We ran PBEsol on K2PbClF6 (Fm-3m) and found that its E_f is -1.9 eV atom⁻¹.
We ran PET-OMat-S (machine-learned potential) on cubic ZnFe3C (Pm-3m) and found that its E_f is 0.0 eV atom⁻¹.
When hexagonal MoAsBr (P-6m2) is calculated with rVV10, the E_f is 0.0 eV atom⁻¹.
When layered perovskite RuSr2O4 is calculated with PBEsol, the E_f is -2.2 eV atom⁻¹.
We ran PET-MAD-S 1.6 (machine-learned potential) on orthorhombic VTiC2 (Pmmm) and found that its E_f is 0.0 eV atom⁻¹.
We ran SevenNet-0 (machine-learned potential) on LaAlTa2O8 (C2) and found that its E_f is -3.0 eV atom⁻¹.
We ran SCAN on In3GaAs4 (P-43m) and found that its E_f is -0.3 eV atom⁻¹.
We ran TPSS on ScIn3O6 (Cm) and found that its E_f is -2.0 eV atom⁻¹.
When orthorhombic Mg3Cd3S5Se (Pmm2) is calculated with PBEsol, the E_f is -1.0 eV atom⁻¹.
When tetragonal Al4Ni3Ag (P4/mmm) is calculated with PET-OMat-S (machine-learned potential), the E_f is -0.5 eV atom⁻¹.
We ran PET-MAD-S 1.6 (machine-learned potential) on trigonal ZnCdSeTe (P3m1) and found that its E_f is -0.6 eV atom⁻¹.
We ran LDA on orthorhombic NbSi2O6 (C222) (remark: doubtful: it includes the strain energy of another functional's geometry) and found that its E_f is -2.8 eV atom⁻¹.